Computed values

Within r2SCAN, B2Ir5Mg2Mn (P4/mbm) (remark: not the ground state) is found to have a DOS within ~0.4 eV of EF of 0.357 states/eV per atom, a spin polarization ratio near the Fermi energy of 23.18 % and a largest local spin magnetic moment μ_spin of 3.496 μ_B. a (100)-oriented AsBa2 surface (I4/mmm) (4.9 Å thick film) was studied in HSEsol, where its electron work function equals 2.2 eV.